Crystal; Method; Remark; Result
gas-phase reaction [ZnPh2]2 → 2 ZnPh2; r²SCAN-D4//PBE0-D3(BJ); "not checked against measurements; the dimer is a loose pair"; enthalpy of dissociation at 298 K 54.4 kJ/mol
gas-phase reaction [CuH]2 → 2 CuH; ωB97M-V//PBE0-D3(BJ); not checked against measurements; "enthalpy of dissociation at 298 K 119.8 kJ/mol; reaction free energy at 298 K and 1 bar 87 kJ/mol; reaction free energy at 500 K and 1 bar 64 kJ/mol; reaction free energy at 700 K and 1 bar 42 kJ/mol"
gas-phase reaction [GaCl2Br]2 → 2 GaCl2Br; ωB97M-V//PBE0-D3(BJ); -; "enthalpy of dissociation at 298 K 92.1 kJ/mol; reaction free energy at 298 K and 1 bar 38 kJ/mol; reaction free energy at 500 K and 1 bar -2 kJ/mol; reaction free energy at 700 K and 1 bar -41 kJ/mol"
the gas-phase reaction [CaMe2]2 → 2 CaMe2; r²SCAN-D4//PBE0-D3(BJ); not checked against measurements; enthalpy of dissociation at 298 K 225.5 kJ/mol
gas-phase reaction [InH2(SH)]2 → 2 InH2(SH); CCSD(T)//PBE0-D3(BJ); not checked against measurements; enthalpy of dissociation at 298 K 138.1 kJ/mol
gas-phase reaction [V(vinyl)4]2 → 2 V(vinyl)4; ωB97M-V//PBE0-D3(BJ); "not checked against measurements; a ground state's spin is unsure; a species has a lower, rearranged form"; "enthalpy of dissociation at 298 K 18.0 kJ/mol; reaction free energy at 298 K and 1 bar -59 kJ/mol; reaction free energy at 500 K and 1 bar -108 kJ/mol; reaction free energy at 700 K and 1 bar -155 kJ/mol"
gas-phase reaction [Be(OEt)2]2 → 2 Be(OEt)2; ωB97M-V//PBE0-D3(BJ); not checked against measurements; "enthalpy of dissociation at 298 K 235.7 kJ/mol; reaction free energy at 298 K and 1 bar 169 kJ/mol; reaction free energy at 500 K and 1 bar 123 kJ/mol; reaction free energy at 700 K and 1 bar 79 kJ/mol"
gas-phase reaction [Zn(OMe)2]2 → 2 Zn(OMe)2; ωB97M-V//PBE0-D3(BJ); not checked against measurements; "enthalpy of dissociation at 298 K 168.2 kJ/mol; reaction free energy at 298 K and 1 bar 120 kJ/mol; reaction free energy at 500 K and 1 bar 84 kJ/mol; reaction free energy at 700 K and 1 bar 49 kJ/mol"
gas-phase reaction [GaMe3]2 → 2 GaMe3; ωB97M-V//PBE0-D3(BJ); -; "enthalpy of dissociation at 298 K 23.0 kJ/mol; reaction free energy at 298 K and 1 bar -34 kJ/mol; reaction free energy at 500 K and 1 bar -71 kJ/mol; reaction free energy at 700 K and 1 bar -105 kJ/mol"
the gas-phase reaction [SrMe2]2 → 2 SrMe2; ωB97M-V//PBE0-D3(BJ); not checked against measurements; "enthalpy of dissociation at 298 K 221.5 kJ/mol; reaction free energy at 298 K and 1 bar 169 kJ/mol; reaction free energy at 500 K and 1 bar 133 kJ/mol; reaction free energy at 700 K and 1 bar 98 kJ/mol"
gas-phase reaction Ni2Cl4 → 2 NiCl2; ωB97M(2)//PBE0-D3(BJ); "not checked against measurements; a ground state's spin is unsure"; ΔH_diss(298 K) 130.5 kJ/mol
gas-phase reaction [ZnH(OMe)]2 → 2 ZnH(OMe); ωB97M(2)//PBE0-D3(BJ); not checked against measurements; enthalpy of dissociation at 298 K 170.4 kJ/mol
the gas-phase reaction [La(NEt2)3]2 → 2 La(NEt2)3; ωB97M-V//PBE0-D3(BJ); not checked against measurements; "enthalpy of dissociation at 298 K 213.0 kJ/mol; reaction free energy at 298 K and 1 bar 146 kJ/mol; reaction free energy at 500 K and 1 bar 99 kJ/mol; reaction free energy at 700 K and 1 bar 53 kJ/mol"
the gas-phase reaction Sc2Br6 → 2 ScBr3; r²SCAN-D4//PBE0-D3(BJ); not checked against measurements; ΔH_diss(298 K) 186.5 kJ/mol
gas-phase reaction [ZnEt2]2 → 2 ZnEt2; ωB97M(2)//PBE0-D3(BJ); "not checked against measurements; the dimer is a loose pair"; enthalpy of dissociation at 298 K 25.6 kJ/mol
gas-phase reaction [Ag(NEtMe)]2 → 2 Ag(NEtMe); CCSD(T)//PBE0-D3(BJ); not checked against measurements; enthalpy of dissociation at 298 K 207.4 kJ/mol
gas-phase reaction Mo2O4Cl4 → 2 MoO2Cl2; rev-vdW-DF2//PBE0-D3(BJ); not checked against measurements; ΔH_diss(298 K) 16.6 kJ/mol
the gas-phase reaction [Zr(OiPr)4]2 → 2 Zr(OiPr)4; ωB97M(2)//PBE0-D3(BJ); not checked against measurements; enthalpy of dissociation at 298 K 159.8 kJ/mol
gas-phase reaction [ZrF4]2 → 2 ZrF4; r²SCAN-D4//PBE0-D3(BJ); not checked against measurements; enthalpy of dissociation at 298 K 94.9 kJ/mol
gas-phase reaction [FeBr2]2 → 2 FeBr2; r²SCAN-D4//PBE0-D3(BJ); a ground state's spin is unsure; enthalpy of dissociation at 298 K 160.2 kJ/mol
gas-phase reaction [ZnCl(SH)]2 → 2 ZnCl(SH); r²SCAN-D4//PBE0-D3(BJ); not checked against measurements; enthalpy of dissociation at 298 K 102.3 kJ/mol
the gas-phase reaction Zr2Br8 → 2 ZrBr4; rev-vdW-DF2//PBE0-D3(BJ); not checked against measurements; ΔH_diss(298 K) 19.0 kJ/mol
gas-phase reaction [GaMe2(OAc)]2 → 2 GaMe2(OAc); ωB97M(2)//PBE0-D3(BJ); not checked against measurements; enthalpy of dissociation at 298 K 75.1 kJ/mol
the gas-phase reaction [PbI2]2 → 2 PbI2; r²SCAN-D4//PBE0-D3(BJ); not checked against measurements; enthalpy of dissociation at 298 K 108.3 kJ/mol
the gas-phase reaction [GaHCl2]2 → 2 GaHCl2; PBE0-D3(BJ); not checked against measurements; "enthalpy of dissociation at 298 K 99.0 kJ/mol; entropy of reaction at 298 K and 1 bar 168 J/(mol K)"
gas-phase reaction Hf2I8 → 2 HfI4; r²SCAN+rVV10//PBE0-D3(BJ); not checked against measurements; ΔH_diss(298 K) 17.9 kJ/mol
gas-phase reaction [Zr(SiH3)4]2 → 2 Zr(SiH3)4; ωB97M-V//PBE0-D3(BJ); "not checked against measurements; unsure, as CCSD(T) disagrees; a species has a lower, rearranged form"; "enthalpy of dissociation at 298 K 429.1 kJ/mol; reaction free energy at 298 K and 1 bar 324 kJ/mol; reaction free energy at 500 K and 1 bar 262 kJ/mol; reaction free energy at 700 K and 1 bar 203 kJ/mol"
gas-phase reaction [LuMe3]2 → 2 LuMe3; PBE0-D3(BJ); not checked against measurements; "enthalpy of dissociation at 298 K 219.2 kJ/mol; entropy of reaction at 298 K and 1 bar 185 J/(mol K)"
gas-phase reaction [ZnMeBr]2 → 2 ZnMeBr; r²SCAN-D4//PBE0-D3(BJ); not checked against measurements; enthalpy of dissociation at 298 K 62.4 kJ/mol
gas-phase reaction [GaMe2(NEt2)]2 → 2 GaMe2(NEt2); PBE0-D3(BJ); not checked against measurements; "enthalpy of dissociation at 298 K 181.8 kJ/mol; entropy of reaction at 298 K and 1 bar 252 J/(mol K)"
gas-phase reaction [Sc(NHMe)3]2 → 2 Sc(NHMe)3; ωB97M-V//PBE0-D3(BJ); not checked against measurements; "enthalpy of dissociation at 298 K 248.8 kJ/mol; reaction free energy at 298 K and 1 bar 190 kJ/mol; reaction free energy at 500 K and 1 bar 148 kJ/mol; reaction free energy at 700 K and 1 bar 107 kJ/mol"
the gas-phase reaction [LiI]2 → 2 LiI; ωB97M(2)//PBE0-D3(BJ); -; enthalpy of dissociation at 298 K 185.1 kJ/mol